DFT results

compound	space group	system	method	result
LuPb	Cmcm	on the lattice of ScPb	r²SCAN	N(E) within ~0.2 eV of EF 0.456 states/eV per atom; average electron speed at the Fermi level 5.700 10⁵ m/s
Cd2Ag3	No. 71	uniaxial strain ∥ [001]: -4.5%, transverse dimensions constant	r2SCAN+D3(BJ)	N(E) within ~0.2 eV of EF 0.265 states/eV per atom
AgCu2Al	No. 123	-	GGA-PBEsol	N(E) within ~0.2 eV of EF 0.281 states/eV per atom; average electron speed at the Fermi level 10.67 10⁵ m/s; Hill shear modulus 40.16 GPa; E_VRH 109.8 GPa; single-crystal elastic constant C11 182.8 GPa; single-crystal elastic constant C12 92.38 GPa
Lu3GaN	No. 221	-	r²SCAN	N(E) within ~0.2 eV of EF 0.348 states/eV per atom; directionally averaged bare plasma frequency 3.512 eV; direction-averaged ρλ 20.57 10⁻¹⁶ Ω m²
Sc2TiAl	No. 225	-	SCAN+rVV10	N(E) within ~0.2 eV of EF 0.839 states/eV per atom; average electron speed at the Fermi level 2.947 10⁵ m/s; degree of spin polarisation around EF 5.25 %; maximum local spin moment 1.691 μ_B
Mn2FeCo	No. 25	P = 4 GPa	r2SCAN+rVV10	N(E) within ~0.2 eV of EF 1.040 states/eV per atom; average electron speed at the Fermi level 2.962 10⁵ m/s
MoCu4Al3	P4/mmm	on the lattice of MoRu4Al3	vdW-DF-cx	N(E) within ~0.2 eV of EF 0.655 states/eV per atom; degree of spin polarisation around EF 17.10 %; maximum local spin moment 0.310 μ_B
Zn2InN	R-3m	-	HSE03	N(E) within ~0.2 eV of EF 0.237 states/eV per atom; average electron speed at the Fermi level 5.891 10⁵ m/s
Zr3S4Te2	No. 164	-	DFT-LDA	N(E) within ~0.2 eV of EF 0.267 states/eV per atom
ZrPtZn	No. 63	-	HSE03	N(E) within ~0.2 eV of EF 0.351 states/eV per atom
TiIr	No. 63	-	HSE	N(E) within ~0.2 eV of EF 0.405 states/eV per atom; Hill shear modulus 105.7 GPa; E_VRH 278.6 GPa; νH 0.317; longitudinal acoustic velocity (polycrystalline average) 5.407 km/s; transverse sound velocity vt of the polycrystalline aggregate 2.797 km/s
Ta4Nb2C3	No. 157	-	AM05	N(E) within ~0.2 eV of EF 0.281 states/eV per atom